DFT results

We ran r2SCAN on the H–N complex (Hᵢ–Nᵢ) in monoclinic HfO₂ (net spin 1 μB at charge -1 and 0 μB at charge -2, in a metastable form at charge -2) (remark: one charge is never the lowest (negative U); the same atoms are lower as another defect; such values missed their lab check) and found that its emission bandwidth at 0 K for electron capture by a center of charge -1 is 0.57 eV.

We ran r2SCAN on interstitial B (Bᵢ) in 4H-SiC (net spin 0 μB at charge +3 and 1 μB at charge +2, in a metastable form at charge +3) (remark: such values missed their lab check) and found that its emission bandwidth at 0 K for electron capture by a center of charge +3 is 0.43 eV.

When interstitial Fe (Feᵢ) in β-Si₃N₄ (net spin 2 μB at charge -2 and 1 μB at charge -3) is calculated with r2SCAN (remark: the same atoms are lower as another defect; may be a broken-symmetry spin state; such values missed their lab check), the emission FWHM at 0 K for hole capture in charge state -3 is 0.51 eV.

When a Zn-on-Si substitution (ZnSi) in alpha-quartz SiO₂ [P3₂21] (net spin 1 μB at charge -1 and 0 μB at charge -2) is calculated with r2SCAN (remark: such values missed their lab check), the emission bandwidth at 0 K for electron capture by a center of charge -1 is 0.55 eV and the emission FWHM at 0 K for hole capture in charge state -2 is 0.54 eV.

We ran HSE06 on the B–Zn complex (BSi–ZnSi) in diamond cubic Si (net spin 0 μB at charge -1 and 1 μB at charge -2) (remark: the pair isn't bound at some charges; such values missed their lab check) and found that its emission FWHM at 0 K for hole capture in charge state -2 is 0.12 eV.